When N<sub>O</sub> in NdB<sub>3</sub>O<sub>6</sub> (C2/c) (site 8f at 0.11 0.11 0.71) is calculated with HSE06 (remark: 4f levels left out), the acceptor ionization energy (0/-1) is 2.58 eV and the transition level ε(0/-1) measured down from the CBM is 4.81 eV.
When Dy<sub>Hf</sub> in HfOS (P2<sub>1</sub>3) is calculated with HSE06 (remark: further charges may be stable; 4f levels left out), the acceptor ionization energy (0/-1) is 0.10 eV and the transition level ε(0/-1) measured down from the CBM is 3.91 eV.
We ran r²SCAN with HSE06 band edges on N<sub>S</sub> in Th<sub>2</sub>S<sub>5</sub> (Pbcn) (site 8d at 0.1 0.4 0.15) (remark: further charges may be stable) and found that its transition level ε(+3/+1) measured from the VBM is 0.10 eV, its transition level ε(+3/+1) measured down from the CBM is 2.64 eV, its transition level ε(+1/0) measured from the VBM is 0.28 eV, its donor ionization energy (+1/0) is 2.46 eV, its acceptor ionization energy (0/-1) is 0.67 eV and its transition level ε(0/-1) measured down from the CBM is 2.06 eV.
We ran HSE06 on Al on Zn's site in ZnMo2O7 (P21) (remark: further charges may be stable) and found that its transition level ε(+1/0) measured from the VBM is 4.02 eV and its donor ionization energy (+1/0) is 0.83 eV.
We ran r²SCAN with HSE06 band edges on Sn<sub>Bi</sub> in BiMg<sub>2</sub>O<sub>6</sub>P (Pnma) and found that its transition level ε(+1/0) measured from the VBM is 1.69 eV, its donor ionization energy (+1/0) is 3.40 eV, its acceptor ionization energy (0/-1) is 2.48 eV and its transition level ε(0/-1) measured down from the CBM is 2.60 eV.
When V<sub>F</sub> in alpha-YSF is calculated with HSE06, the transition level ε(+1/0) measured from the VBM is 2.26 eV and the donor ionization energy (+1/0) is 0.02 eV.
We ran HSE06 on Nb<sub>Mo</sub> in 3R-MoSeS and found that its acceptor ionization energy (0/-1) is 0.08 eV and its transition level ε(0/-1) measured down from the CBM is 1.29 eV.
We ran DD-RSH-CAM on N on O's site in LiGeBO4 (I-4) (remark: further charges may be stable) and found that its transition level ε(+3/+2) measured from the VBM is 1.78 eV, its transition level ε(+3/+2) measured down from the CBM is 7.49 eV, its transition level ε(+2/+1) measured from the VBM is 2.50 eV, its transition level ε(+2/+1) measured down from the CBM is 6.77 eV, its transition level ε(+1/0) measured from the VBM is 2.97 eV and its donor ionization energy (+1/0) is 6.30 eV.
We ran HSE06 on B<sub>Ge</sub> in ordered Ge<sub>0.4375</sub>Si<sub>0.5625</sub> (Pm) (site 1b at 0.38 0.5 1.0) and found that its acceptor ionization energy (0/-1) is 0.02 eV and its transition level ε(0/-1) measured down from the CBM is 0.97 eV.
We ran r²SCAN with HSE06 band edges on V<sub>Ga</sub> in GaZn<sub>2</sub>PN<sub>4</sub> (I-4) and found that its acceptor ionization energy (0/-1) is 1.50 eV, its transition level ε(0/-1) measured down from the CBM is 2.38 eV, its transition level ε(-2/-3) measured from the VBM is 2.25 eV and its transition level ε(-2/-3) measured down from the CBM is 1.63 eV.
When O vacancy in NiAs-type BaO (P63/mmc) is calculated with DD-RSH-CAM (remark: further charges may be stable), the transition level ε(+2/+1) measured from the VBM is 2.89 eV, the transition level ε(+2/+1) measured down from the CBM is 2.05 eV, the transition level ε(+1/0) measured from the VBM is 4.13 eV and the donor ionization energy (+1/0) is 0.81 eV.
We ran r²SCAN+rVV10 with HSE06 band edges on V<sub>B</sub> in Na<sub>2</sub>B<sub>12</sub>I<sub>12</sub> (P-1) (site 2i at 0.31 0.52 0.04) and found that its transition level ε(+1/0) measured from the VBM is 0.60 eV, its donor ionization energy (+1/0) is 2.11 eV, its acceptor ionization energy (0/-1) is 1.34 eV and its transition level ε(0/-1) measured down from the CBM is 1.36 eV.